Calculated properties

Crystal & Space group & Case & Theory & Shear modulus [GPa] & Elastic modulus [GPa] \\
\hline
RuScGe & P-62m & - & r²SCAN & 90 & 228 \\
MgRh6Si4 & P-6m2 & - & r²SCAN & 84 & 224 \\
PaThO$_{2}$Cl$_{5}$ & Cmcm & treated as non-magnetic & r²SCAN & 15 & 41 \\
CoWB & Pnma & - & r²SCAN & 214 & 536 \\